Calculated properties

| compound | space group | system | method | remark | vacuum work function [eV] | expt. |
|---|---|---|---|---|---|---|
| tetragonal ScAg2 | I4/mmm, tetragonal | (100) face, 8.9 Å film | PBE | - | 3.73 | - |
| trigonal Si3C | P3m1, trigonal | (11-20) face, 5.1 Å film | r2SCAN | - | 5.32 | - |
| monoclinic HfZrTiSe6 | Cm, monoclinic | 2D form, 2 layers | LDA | - | 5.60 | - |
| tin (Sn) | - | (110)-oriented film, about 12 Å thick, with In for the outermost Sn | LDA | - | 4.16 | - |
| PdAu2 | - | (001)-oriented film, about 12 Å thick, with Ag for the outermost Au | revPBE | - | 4.13 | - |
| Ge2SbAuTe5 | P3m1 | (11-20) surface, 8.5 Å film | LDA | - | 4.79 | - |
| orthorhombic RhIrO4 | Cmmm, orthorhombic | (100) face, 12.8 Å film | revPBE | - | 6.19 | - |
| orthorhombic La2Ni2Ga3Al | Cmmm, orthorhombic | (100) face, 10.6 Å film | PBE | - | 3.81 | - |
| ruthenium (Ru) | - | (111)-oriented film, about 11 Å thick | PBEsol | - | 5.09 | - |
| copper (Cu) | - | (111) face, 8.3 Å film | PBEsol | - | 4.89 | work function = 4.86 eV (single crystal, (111) face, photoelectric) |
| orthorhombic CoNiB | Ima2, orthorhombic | (010) face, 4.9 Å film | PBE | - | 3.90 | - |
| orthorhombic Li2Mg | Cmcm, orthorhombic | (100) face, 12.2 Å film | r2SCAN | - | 3.39 | - |
| platinum ditelluride (PtTe2) | - | point defect In_Pt in a sheet, 14.3% In | PBE | - | 4.95 | - |
| Pb2SSe | R-3m | (11-20) surface, 6.5 Å film | LAK | - | 4.43 | - |
| SrSi2 | P-3m1 | (11-20) surface, 4.0 Å film | PBEsol | - | 3.85 | - |
| rhombohedral LiSn2As2 | R-3m, rhombohedral | (11-20) face, 6.0 Å film | r2SCAN | - | 4.23 | - |
| TaTiSi2 | - | (100)-oriented film, about 10 Å thick (on the ordered crystal's own axes) | r2SCAN | - | 4.05 | - |
| GeAsSe | - | point defect Ga_Ge (site 2 of 2) in a sheet, 1 in 8 | LDA | - | 5.82 | - |
| WMoS4 | - | point defect Cl_S (next to 1 Mo and 2 W) in a sheet, 1 in 24 | PBEsol | doubtful | 3.98 | - |
| Zintl phase sodium thallide | - | (001) face, 17.3 Å film | r2SCAN+SOC | - | 3.00 | - |
| trigonal Ga2CO | P3m1, trigonal | (11-20) face, 6.7 Å film | PBE | - | 5.16 | - |
| rutile-type iridium oxide | - | (100) face, 4.5 Å film | PBEsol | - | 6.00 | - |
| molybdenum monocarbide (MoC) | - | (10-10)-oriented film, about 8 Å thick, with P for the outermost C | RPBE | - | 4.83 | - |
| rammelsbergite (NiAs2) | Pnnm | (010) surface, 14.4 Å film | PBEsol | - | 4.88 | - |